Calculated properties

| Crystal | Symmetry | Case | Theory | Result |
|---|---|---|---|---|
| Ga2Al5PAs6 | Cm | - | HSE06 | a-axis lattice constant 28.57 Å; lattice parameter b 3.996 Å; c-axis length 5.646 Å |
| ordered W0.375Mo0.625 | Pmm2 | point defect Cr(Mo) (site 4 of 5), x_Cr = 20% | PBEsol | N(E) within ~0.4 eV of E_F 0.619 states/eV per atom |
| MgPb2S2Se | P3m1 | (11-20) slab, 6.1 Å thick film | HSE06 | electron affinity 3.66 eV |
| Ir3RhSn2 | Pmn2_1 | - | r2SCAN | average bond length from Ir to its 13 closest atoms 2.886 Å |